Calculated properties

[DFT (LDA)] Zr3TiTe4P2, atomically thin sheet: D(E) averaged from about 0.4 eV below to about 0.4 eV above EF = 0.424 states/eV per atom
[DFT-PBEsol] TaNbW2 (P2/m), neutral Nb vacancy, 32-atom cell: D(E) averaged from about 0.4 eV below to about 0.4 eV above EF = 0.700 states/eV per atom